Computed values

| Crystal | Space group | Case | Theory | Remark | Result |
|---|---|---|---|---|---|
| CH3O adsorbed on N-terminated ε-TaN(10-11) | - | - | RPBE//rev-vdW-DF2 | the same calculation in rev-vdW-DF2 missed its lab check | formation energy relative to CH<sub>4</sub>(g), H<sub>2</sub>O(g) and H<sub>2</sub>(g) -0.30 eV |
| host Al-O bond close to the interface of an amorphous Al<sub>2</sub>O<sub>3</sub> film on amorphous In<sub>3</sub>GaZn<sub>2</sub>O<sub>8</sub> | - | 2.8 Å into the amorphous Al2O3 from interface 2, total charge 0, reaction: Al-O + H2O → Al-OH + H-O | DFT-r2SCAN | one path at one site in one model; the bonds that change differ from those named; may include a change elsewhere in the stack; not checked against measurements | initial-state energy relative to the isolated neutral site and gas-phase H<sub>2</sub>O -0.12 eV; transition-state energy relative to the isolated neutral site and gas-phase H<sub>2</sub>O 0.38 eV; energy change from the isolated neutral site and gaseous H<sub>2</sub>O to the final state 0.20 eV |
| Sn at an Ta site in a-Ta<sub>50</sub>C<sub>25</sub>N<sub>25</sub> | - | mean over sites | PBEsol on r2SCAN geometries | not checked against measurements; a learned potential made the glass | energy of substitution with Sn and Ta chemical potentials taken from the bulk elements 3.63 eV |
| gas-phase dissociation WOCl4(OMe2)⁺ → WCl4(OMe2) + O⁺ | - | - | ωB97M-V//ωB97X-D3(BJ) | not checked against measurements | D(0 K) 9.67 eV |
| amorphous In-Ga oxide (In:Ga = 3:1) | - | Ga atom (bonded to 4 O; 3.82 Å from the defect) at an O vacancy holding one H (charge -1; as H on metal; the missing O was bonded to 4 In; nearest metals Ga at 1.6 Å, In at 2.2 Å, In at 2.3 Å, In at 2.6 Å and In at 3.7 Å) | DFT-r2SCAN | not checked against measurements; a learned potential made the glass; it may ionize in a larger cell; metals trap two of the electrons, and in HSE06 such forms are almost never as stable as charge +1; without the cell's charged background, about 0.2 eV higher per unit of positive charge; with the core hole its sign may differ | Ga 1s binding energy shift without final-state effects, relative to the Ga average in the defect-free film -0.14 eV; initial-state Ga 1s core-level shift (CLS) from the same atom's binding energy in the pristine structure 0.10 eV |
| quartz (SiO<sub>2</sub>) | P3<sub>2</sub>21 | O vacancy, charge -1, spin 1/2, about C1 symmetry, nucleus: O with 2 Si at 1.61 to 1.63 Å, 4.23 Å from the atom with the most spin | PBEsol on HSE06 geometries | a lower, rearranged state exists | isotropic part of the ¹⁷O hyperfine tensor -7.72 MHz; A<sub>dip</sub>(¹⁷O) (A∥ = A<sub>iso</sub> + 2A_dip) -0.94 MHz; oxygen-17 quadrupole coupling constant (QCC) -4.97 MHz; spin density integrated over the atom's Voronoi cell 0.007 electrons |
| ZnO | - | Mn dopant on a Zn site, charge +1, spin 2, about Cs symmetry, nucleus: O with 1 Mn at 1.89 Å and 3 Zn at 2.00 to 2.06 Å, 1.89 Å from the atom with the most spin, mean of 2 alike | DD-PBE0 on HSE06 geometries | - | isotropic part of the ¹⁷O hyperfine tensor -6.41 MHz; A<sub>dip</sub>(¹⁷O) (A∥ = A<sub>iso</sub> + 2A_dip) 3.11 MHz; oxygen-17 quadrupole coupling constant (QCC) -1.80 MHz; spin density integrated over the atom's Voronoi cell 0.053 electrons |
| HfNI<sub>2</sub> adsorbed on the Hf/N-terminated HfN(100) surface | - | - | rev-vdW-DF2 | the program warned about an electronic state | Bader net charge Q<sub>ads</sub> -0.87 e; ΔΦ (after minus before adsorption) at one adsorbate per 1.03 nm² 0.87 eV; highest harmonic wavenumber of the adsorbate 763 1/cm |
| POF<sub>3</sub>(a) → PF<sub>3</sub>(a) + O(a) on the Rh(111) facet | - | - | optB88-vdW//rev-vdW-DF2 | not checked against measurements | reaction energy E<sub>rxn</sub>, non-interacting separate adsorbates -0.76 eV |
| amorphous InGaZnO4 of low density (5.24 g/cm³) | - | O atom (neighbours Ga at 1.89 Å (which has 4 O), Ga at 1.96 Å (4 O), Ga at 2.01 Å (4 O); 1.77 Å from the defect) at an O vacancy (charge +2; the missing O was bonded to 2 Ga and 1 Zn; nearest metals Ga at 1.8 Å, Ga at 2.0 Å, Zn at 2.3 Å, Zn at 3.0 Å and Zn at 3.7 Å) | r2SCAN with a full core hole | such values missed their lab check; a learned potential made the glass; includes a lasting rearrangement of the glass | O K-edge XAS onset shift vs. the same atom in the defect-free structure 0.19 eV; O K-edge XANES centroid shift (same atom, with defect minus without) -0.27 eV |
| reactant complex of the gas-phase reaction MoO2Br2 + Si(OH)(NH2)3 → MoO2(OSi(NH2)3)Br + HBr | - | singlet; second reactant: a molecular model of a silanol on nitride; surface modeled: silicon nitride | ωB97X-D3(BJ) | - | H–Br distance (bond formed in the reaction) 3.09 Å; Mayer bond order of the new H–Br bond made by the reaction 0.00 |
| aqueous species Ru(OH)(H<sub>2</sub>O)<sub>5</sub>²⁺ | - | octahedral, doublet | B3LYP-D4/C-PCM with no outer waters | - | highest vibrational wavenumber in the harmonic approximation 3802 1/cm |